Calculated properties

crystal	system	method	remark	axial ¹⁸³W hyperfine coupling b (A∥ = a + 2b) [MHz]
monoclinic HfO₂	nearest-neighbor W_{Hf}–V_{Hf} pair, charge -1, spin 1/2, about C1 symmetry, nucleus: W with 7 O at 1.75 to 2.30 Å, part of the defect, 3.67 Å from the atom with the most spin	r2SCAN on HSE06 geometries	transition-metal guests' couplings missed their lab check; this charge is never the stable one; the isotropic part lacks core polarization; in a test radical the isotropic part was over 25% off the all-electron value	-0.09